Computed values

Compound, Space group, System, Theory, Remark, Result
SnSb4Se4, "P-3m1, no. 164", -, optB88-vdW, -, net moment 0.00 μB/atom
Sc4Ni2Hg5, "I4/mmm, no. 139", -, r2SCAN meta-GGA, -, net moment 0.00 μB/atom
BaYFeO4, "Pnma, no. 62", -, "r2SCAN+U (on a learned potential's structures, which DFT didn't relax again where its forces were small, with any size correction from that potential's own relaxations)", -, migration barrier for interstitial Cu along the easiest path 0.578 eV
Ti15ReS32, Cm, -, r2SCAN meta-GGA, -, density 3.40 g/cm³; energy above competing phases 39 meV/atom; cohesive energy 5.00 eV/atom
SrNd2BeO5, Pna21, -, HSE06 hybrid DFT, 4f levels left out, calculated band gap 5.39 eV
Zr6Pd7Al16, Fm-3m, -, DFT (PBEsol), -, shear modulus 85 GPa; Young's modulus 211 GPa
Sr4In6O13, "Iba2, no. 45", -, HSE06 hybrid DFT, -, calculated band gap 1.85 eV
Ni12CuGe3(112) slab, "P4/mmm, no. 123", -, r2SCAN meta-GGA, -, surface energy 2.02 J/m2
Ti2NbSn, "Cmcm, no. 63", O at an interstitial site, r2SCAN meta-GGA, -, binding energy of one added O atom 4.67 eV; volume that one added O atom takes up 4.4 Å³; change of the cell's net moment with one O atom added 0.00 μB
LaMgRu, "Cmce, no. 64", -, r2SCAN meta-GGA, -, volume 24.1 Å³/atom
Ga5As3Te3, Cm, -, r2SCAN meta-GGA, -, volume 26.5 Å³/atom
Ba2InO3F(001) slab, "P4/nmm, no. 129", -, the study of adsorption in HSE06 (starting from r2SCAN's structures), -, adsorption energy of CO by HSE06 -0.07 eV
YNi2In, Pmma, -, r2SCAN meta-GGA, -, energy of formation -0.47 eV/atom
Na3GdI3Br3, "Cm, no. 8", -, "r2SCAN+U, at the ground state's structure", -, estimated depth of Ce³⁺'s 5d level below the conduction band 0.66 eV
Na2Au3Bi5, "Cmc21, no. 36", -, HSE06 with spin-orbit coupling, -, narrowing of HSE06's band gap by spin-orbit coupling 0.00 eV
ScPd4Au4, I4/mmm, (101) surface, r2SCAN meta-GGA, -, surface energy 1.47 J/m2